First-principles data

1. Sb$_{2}$S$_{3}$ (space group R-3m, no. 166), 2D sheet, 3-layer slab: PBE+D3(BJ) VBM depth below vacuum 5.51 eV
2. (010) WVO$_{4}$ surface (space group Cmmm, no. 65), 6.9-Å-thick slab: WC near-Fermi-level density of states (DOS, window half-width ≈ 0.2 eV) 0.520 states/eV per atom, electron spin polarization in an energy window around E$_{F}$ 30.97 %, largest local magnetic moment (spin contribution) 1.713 Bohr magnetons
3. Ta2W (space group Fmmm): PBEsol volume per atom 16.9 Å^3/atom
4. HfZrIn2 (space group P21/m), (010) surface, 6.1 Å film: LDA near-Fermi-level density of states (DOS, window half-width ≈ 0.2 eV) 0.984 states/eV per atom
5. Ni2B (space group I4/mcm), (101) surface, 8.0 Å film: PBE near-Fermi-level density of states (DOS, window half-width ≈ 0.2 eV) 0.625 states/eV per atom
6. (11-20) ferroelectric LiNbO$_{3}$ surface (space group R3c, no. 161), 7.6-Å-thick slab: SevenNet-0 (machine-learned potential) γ$_{surf}$ 0.94 J/m²
7. (110) cubic GaP surface, 11.5-Å-thick slab: LDA (VWN) (remark: doubtful: it includes the strain energy of another functional's geometry) γ$_{surf}$ 1.00 J/m² [observed: surface energy = 1.5 J/m² (single crystal, (110) face, indentation bend fracture)]
8. (100) ScYO$_{3}$ surface (space group C2/m, no. 12), 17.5-Å-thick slab: RPBE VBM depth below vacuum 5.77 eV
9. HfTi4N5 (space group I4/m), (001) surface, 8.7 Å film: PBEsol (remark: doubtful: it includes the strain energy of another functional's geometry) γ$_{surf}$ 1.67 J/m²
10. (11-20) NiAgIn$_{3}$ surface (space group P3m1, no. 156), 4.6-Å-thick slab: r²SCAN+rVV10 work function Φ 4.26 eV
11. (11-20) Y$_{4}$AgHg$_{2}$In surface (space group R-3m, no. 166), 5.2-Å-thick slab: LDA calculated band-gap energy 0.00 eV
12. (001) AlN surface (space group Fm-3m, no. 225), 6.1-Å-thick slab: PBE electron affinity (EA) 1.72 eV [observed: AlN (P63mc): electron affinity = 1.9 eV]
13. NaAu$_{2}$ (space group I4$_{1}$/amd, no. 141), neutral antisite Au on the Na sublattice (Au$_{\mathrm{Na}}$), biaxially strained by -0.5% in the (001) plane, supercell of 24 atoms, sodium-rich: MACE-MPA-0 (machine-learned potential) E$_{form}$ 1.85 eV
14. (010) Zn$_{3}$S$_{2}$Se surface (space group Imm2, no. 44), 11.6-Å-thick slab: PBEsol+D3(BJ) VBM depth below vacuum 5.86 eV
15. WMoO$_{6}$ (space group Pc, no. 7), substitutional Ta impurity at the W site (Ta$_{\mathrm{W}}$), 1 of 4 replaced: PBEsol (remark: doubtful: the moment doesn't fit the electron count, so bands are partly filled on this k-mesh) net spin magnetisation per cell 0.530 Bohr magnetons, largest local magnetic moment (spin contribution) 0.054 Bohr magnetons
16. BiSbS$_{3}$ (space group C2/m, no. 12), 2D sheet, 1-layer: r²SCAN+D3(BJ) hole conductivity effective mass (directional harmonic mean) 0.593 m₀
17. (11-20) NaBiTe$_{2}$ surface (space group R3m, no. 160), 10.5-Å-thick slab: PBE0@PBE VBM depth below vacuum 5.71 eV
18. ScTaFeCo (space group P4mm, no. 99): LDA near-Fermi-level density of states (DOS, window half-width ≈ 0.2 eV) 0.901 states/eV per atom, mean carrier speed at the Fermi energy 2.626 10⁵ m/s, electron spin polarization in an energy window around E$_{F}$ 12.81 %, largest local magnetic moment (spin contribution) 0.438 Bohr magnetons
19. (11-20) w-BN surface (space group P6$_{3}$mc, no. 186), 3.8-Å-thick slab: HSE06@PBE calculated band-gap energy 3.54 eV [observed: bulk BN (phase not stated): band gap = 6.4 eV (300 K, indirect)]
20. NaNO2 (space group Imm2), (100) surface, 8.9 Å film: SevenNet-0 (machine-learned potential) γ$_{surf}$ 0.24 J/m²
21. AlAsO$_{4}$ (space group P3$_{1}$21, no. 152): revPBE+D3(BJ) average electron effective mass 0.58 m₀
22. lautite (CuAsS), (001) slab, 5.4-Å-thick slab: LDA (remark: doubtful) work function Φ 4.79 eV
23. orthorhombic BaBr2 (space group Pnma), (001) surface, 19.7 Å film: PBEsol γ$_{surf}$ 0.24 J/m²
24. Ba$_{3}$CdTa$_{2}$O$_{9}$ (space group P-3m1, no. 164), substitutional Mo impurity at the Ta site (Mo$_{\mathrm{Ta}}$), 1 of 4 replaced: PBE net spin magnetisation per cell 1 Bohr magnetons, largest local magnetic moment (spin contribution) 0.735 Bohr magnetons
25. In6Se5S (space group Cm), sheet, 2 layers: PBE+D3(BJ) average electron effective mass 0.16 m₀
26. (100) LaRu$_{2}$Si$_{2}$ surface (space group I4/mmm, no. 139), 4.2-Å-thick slab: PET-MAD-S 1.6 (machine-learned potential) γ$_{surf}$ 2.04 J/m²
27. KNaLi$_{6}$Pb$_{2}$O$_{8}$ (space group P1, no. 1): r²SCAN highest zone-center phonon frequency of the computed cell 613.2 cm^-1
28. HfSnS2Se2 (space group Pm), sheet, 1 layer: PET-OMAD-S+D3(BJ) (machine-learned potential) E$_{form}$ -0.81 eV atom⁻¹
29. (110) LiPd$_{2}$Sb surface (space group Fm-3m, no. 225), 9.0-Å-thick slab: WC near-Fermi-level density of states (DOS, window half-width ≈ 0.2 eV) 0.489 states/eV per atom
30. W3S5Se (space group Cm): GLLB-SC hole conductivity effective mass (directional harmonic mean) 0.728 m₀
31. B$_{6}$P (space group R-3m, no. 166), substitutional Si impurity at the B site (Si$_{\mathrm{B}}$) (next to 5 B and 1 P), 1 of 24 replaced: MACE-MPA-0+D3(BJ) (machine-learned potential) energy of substitution 1.98 eV
32. (11-20) Hg$_{2}$SeTe surface (space group R3m, no. 160), 4.6-Å-thick slab: r²SCAN VBM depth below vacuum 5.38 eV